DFT results

Crystal	Space group	Case	Functional	Remark	Result
monoclinic hafnia	P2<sub>1</sub>/c	complex formed by Mg replacing Hf and Ti replacing Hf (Mg<sub>Hf</sub>–Ti<sub>Hf</sub>), total magnetic moment 0 μB for q = 0 and 1 μB for q = -1, metastable configuration at q = 0	DD-r2SCAN	may be a broken-symmetry spin state; one charge is never the lowest (negative U); the carrier changes its orbital on the way; the host also self-traps holes; from an extrapolated curve; such barriers missed their lab check, and real ones can be far lower	classical hole trapping barrier from configuration-coordinate potential energy curves, defect charge -1 before capture 0.00 eV; Marcus barrier height for hole trapping at the defect with charge -1 0.00 eV
protolytic elimination of HCl from InCl<sub>3</sub> + CH<sub>3</sub>SH to form In(CH<sub>3</sub>S)Cl<sub>2</sub> in the gas phase	-	-	PBE0-D3(BJ)//ωB97X-D3(BJ)	the same calculation in ωB97M-V missed its lab check on activation energies; the saddle lies below the separated products	enthalpy of activation at 298 K (singlet pathway, from separated reactants) -20.8 kJ/mol
amorphous In-Ga-Zn-O (In:Ga:Zn = 2:3:1)	-	In atom (bonded to 6 O; 3.62 Å from the defect) at interstitial H (charge -1; as a hydroxyl; nearest metals Zn at 2.4 Å, In at 2.5 Å, In at 2.5 Å, Ga at 2.7 Å and Ga at 2.7 Å)	HSE06 on r2SCAN geometries	such values missed their lab check, which had only other elements; a learned potential made the glass; metals trap two of the electrons, and in HSE06 such forms are almost never as stable as charge +1; the sign means little, as η is near 1	C_Q(¹¹⁵In) -109 MHz
IGZO	P2/m	complex formed by Sn replacing Ga and a vacant In site (Sn<sub>Ga</sub>–Va<sub>In</sub>), ordered cation arrangement, at the In site with 6 O nearest neighbours, mean distance 2.19 Å, net magnetization 1 μB in charge state -1 and 0 μB in charge state -2	DD-r2SCAN	the same atoms are lower as another defect	double acceptor level (2−/−) above E<sub>v</sub> 1.90 eV; double acceptor level (2−/−) below E<sub>c</sub> 2.18 eV
Si0.5Ge0.5(100), with OH on each dimer's Si and H on its Ge, on alternate sides of the row	-	band of the rock of CH3 bonded to Si (mixed with the antisymmetric Si-C stretch of CH3 bonded to Si; the 2nd highest in wavenumber of 3 such; 2 modes per cell) at the reacting site after the step O-H* + SiMe3(NMe2) → O-SiMe3* + HNMe2, 1.2 nm² cell	PBEsol	not checked against measurements; one random arrangement of the alloy; the product may have lower forms; rough, from few k-points	in-plane IR intensity per cell (x + y) 57 km/mol
Ia-3 In<sub>2</sub>O<sub>3</sub> with 4.8×10²⁰ Zr atoms/cm³ occupying 1.56% of the In positions	-	uncharged dopants in a regular array, each next to 6 oxygen atoms, r2SCAN lattice as before doping, point symmetry 2 at the dopant, SOC ignored	LAK on r2SCAN geometries	not checked against measurements; another form is close in energy, and other methods may prefer it	height of the Fermi level above the conduction band bottom 0.795 eV
Zn at the coincidence-site interface formed by Cu(111) and wurtzite-type AlN(0001) with Al termination	-	areal solute density 1/0.72 nm⁻², commensurate 13:9 surface cells, θ = 13.9°, ε(AlN) = -2.2%, -2.2%	r²SCAN	not checked against measurements; an idealized interface, with no sites tried inside the AlN; the conductor would break within itself first	free-surface segregation energy in copper, solute on the Cu fracture surface, referenced to a bulk substitutional site (negative if bound) -0.24 eV
β-Si3N4	P63/m	B on Si's site next to C on Si's site, net spin 2 μB at charge +1 and 1 μB at charge 0, in a metastable form at charge +1	HISS	such barriers missed their lab check, and real ones can be far lower	classical hole trapping barrier from configuration-coordinate potential energy curves, defect charge 0 before capture 0.02 eV; Marcus barrier height for hole trapping at the defect with charge 0 0.03 eV
α-cristobalite SiO<sub>2</sub>(101) with a single-silanol density of 4.9 nm⁻²	-	reaction Mg-O-H* + Sn(NMe2)4 → Mg-O-Sn(NMe2)3* + HNMe2 (next cycle's ligand exchange; following O-H* + MgCp2 → O-Mg(C5H5)* + CpH and then O-Mg(C5H5)* + H2O → O-Mg(OH)* + CpH; the grafted Mg is bonded to two O and one OH of the surface), A<sub>cell</sub> = 1.63 nm²	r2SCAN+rVV10	not checked against measurements; the reference surface relaxed to a lower form; the starting fragment isn't quite the equation's	energy of the separated products relative to the separated reactants -1.55 eV; energy of reaction with all products still adsorbed, relative to the isolated reactants -2.63 eV; gaseous product desorption energy 1.08 eV
amorphous In-Zn oxide (In:Zn = 5:1)	-	O atom (bonded to 4 In; 3.59 Å from the defect) at an O vacancy holding two H (charge +2; as one H on metal and a hydroxyl; the missing O was bonded to 2 In and 1 Zn; nearest metals Zn at 1.9 Å, In at 2.3 Å, In at 2.5 Å, Zn at 2.7 Å and In at 3.4 Å)	r²SCAN	not checked against measurements; a learned potential made the glass; without the cell's charged background, about 0.2 eV higher per unit of positive charge; with the core hole its sign may differ	initial-state ΔBE(O 1s) vs. the O mean in the defect-free film -0.06 eV; initial-state O 1s core-level binding energy shift relative to the same atom in the defect-free structure 0.11 eV
interstitial O near the Al<sub>2</sub>O<sub>3</sub>/GaN(0001) interface	-	2.9 Å from interface 2 into the amorphous Al<sub>2</sub>O<sub>3</sub>, N-polar (000-1) GaN/Al<sub>2</sub>O<sub>3</sub>, 2 Al + 1 O neighbours in charge state 0, 4 Al in charge state -2	r²SCAN	one site in one model; a metastable level in HSE06; its depth differs with its charge; the same calculation in HSE06 missed its lab check	Fermi level position above the GaN VBM where the stable charge state changes between 0 and -1 0.38 eV; Fermi level position above the GaN VBM where the stable charge state changes between -1 and -2 0.25 eV
bixbyite indium(III) oxide	Ia-3	complex formed by Zn replacing In and Zn replacing In (Zn<sub>In</sub>–Zn<sub>In</sub>), defect charge 0, In site with CN = 6, host d(In–O) = 2.13–2.23 Å	r²SCAN	-	net Bader charge of one oxygen atom located 1.1 Å from the centre of the defect -1.28 e; net Bader charge of one oxygen atom located 2.1 Å from the centre of the defect -0.72 e; net Bader charge of one oxygen atom located 2.6 Å from the centre of the defect -1.28 e; net Bader charge of one indium atom located 2.7 Å from the centre of the defect 1.94 e; average Bader charge of 2 O atoms 2.8 Å from the defect center -1.27 e; net Bader charge of one indium atom located 3.0 Å from the centre of the defect 1.93 e
reactant complex of the gas-phase ligand exchange Ti(N(CH3)2)4 + SiH2Cl2 → TiH(N(CH3)2)3 + SiHCl2N(CH3)2	-	singlet state	ωB97X-D3(BJ)	-	distance between the Ti and N atoms whose bond is broken in the reaction 2.23 Å; Ti-N Mayer bond order (bond broken by the reaction) 0.38; distance between the Si and H atoms whose bond is broken in the reaction 1.47 Å; Si-H Mayer bond order (bond broken by the reaction) 0.95; titanium–hydrogen distance for the bond that the reaction forms 3.84 Å; Ti-H Mayer bond order (bond formed by the reaction) 0.00
aluminum nitride	-	Cr replacing Al (Cr<sub>Al</sub>), charge +1, spin 1, about C3v symmetry, nucleus: Al with 4 N at 1.87 to 1.94 Å, 3.07 Å from the atom with the most spin, mean of 3 alike	r2SCAN on HSE06 geometries	the isotropic part lacks core polarization	isotropic ²⁷Al HFCC 9.04 MHz; b(²⁷Al) = (A<sub>∥</sub> − A<sub>iso</sub>)/2 1.07 MHz
bare (111)-oriented iridium surface	-	ordered monolayer of the sulfonic acid C12H26O3S (R-SO3H → RSO3* + ½ H2, R = dodecyl), 3.93 × 10¹⁴ molecules/cm², 1 per cell	r2SCAN+rVV10 on rev-vdW-DF2 geometries	not checked against measurements; a thicker slab probably binds a little more strongly	energy change per molecule on reaction of the gas with the uncoated surface (negative if energy is released) -2.13 eV
Zn<sub>4</sub>SeS<sub>3</sub>	P-43m	B at an interstitial site (B<sub>i</sub>), ordered phase of the alloy	r²SCAN	the spin is unsure; a lower state may be missing	unpaired electron count at charge +3 0.0; unpaired electron count at charge +1 0.0; unpaired electron count at charge 0 1; unpaired electron count at charge -1 0.0; μ_B in the PAW sphere at defect charge state q = 0 0.20 Bohr magnetons
[CuBr<sub>2</sub>]⁻ anion in water	-	linear singlet complex	ωB97M-V/SMD//B3LYP-D4 with 12 explicit outer waters	-	total charge on the outer waters from IAO population analysis -0.20 e
GaN(0001), with three F for every four top Ga atoms	-	top Ga atom (originally bonded to 3 N and 3 F) carrying 1 OCH3 (the surface has 1 F fewer), 1.40 nm² cell	r2SCAN+rVV10	the polar slab has an unscreened field	atomic charge of Ga from Bader analysis 1.89 e; combined Bader charge of the ligands -0.60 e; outward relaxation of the Ga atom 0.00 Å; shortest Ga-surface bond distance, d<sub>min</sub> 1.98 Å; N<sub>b</sub>(Ga–surface), remaining 5
a free-standing (011) film of 12 cation layers cut from polar orthorhombic (Pca21) ZrO2	-	polar axis c, bare	PBEsol on r2SCAN+rVV10 geometries	not checked against measurements	bulk energy difference ΔE, parent phase minus monoclinic (P21/c) phase 52.3 meV per cation
tantalum nitride	P-6m2	Cd interstitial migration	RPBE on r2SCAN geometries	not checked against measurements; a lower, disordered structure isn't counted	migration barrier within the (001) plane 2.29 eV; upper limit on the migration energy for diffusion in all three dimensions 3.70 eV; solution energy at the highest saddle point, relative to bulk Cd 17.06 eV
bare Ni(111)	-	ordered monolayer of the carboxylic acid C13H23F3O2 (R-COOH → RCOO* + ½ H2, R = 12,12,12-trifluorododecyl)	optB88-vdW on rev-vdW-DF2 geometries	not checked against measurements; a small difference, which magnifies errors	incremental reaction energy per added molecule (3.21 → 3.85 nm⁻², negative if exothermic) -2.4 eV; incremental reaction energy per added molecule (3.85 → 4.81 nm⁻², negative if exothermic) -2.4 eV
single As adatom on clean GaAs(110)	-	-	transition-state theory on r2SCAN+rVV10	this method missed its lab check on barriers; the search for paths was incomplete; a lower route may have been missed	per-path rate constant for hopping in the direction with the second-lowest barrier at 25 °C 1.4e-07 s⁻¹; per-path rate constant for hopping in the direction with the second-lowest barrier at 100 °C 0.0011 s⁻¹; per-path rate constant for hopping in the direction with the second-lowest barrier at 250 °C 34 s⁻¹; per-path rate constant for hopping in the direction with the second-lowest barrier at 400 °C 10000 s⁻¹
zircon-type hafnium silicate	-	Sn replacing Hf (Sn<sub>Hf</sub>), N↑ − N↓ equivalent to 0 μB at q = 0 and 1 μB at q = -1	DD-r2SCAN	one charge is never the lowest (negative U); such values missed their lab check	photon energy of vertical emission on electron capture at charge 0, if radiative 0.98 eV; E<sub>opt</sub> (vertical), electron photoionization to the conduction band from charge -1 4.00 eV; vertical luminescence energy for valence-band hole capture, initial defect charge -1 4.58 eV; vertical photoionization energy for hole emission from charge state 0 7.61 eV
copper	Fm-3m	Ni-P complex formed by replacing two Cu atoms with one Ni and one P, 108-atom host supercell	r²SCAN	not checked against measurements; may not be converged with the k-mesh; only an order of magnitude, with no vibrational entropy	log₁₀ K<sub>eq</sub> for the pairing reaction X + Y ⇌ XY at 100 °C (dilute limit, concentrations normalized per host atom) 3.1; log₁₀ K<sub>eq</sub> for the pairing reaction X + Y ⇌ XY at 400 °C (dilute limit, concentrations normalized per host atom) 2.3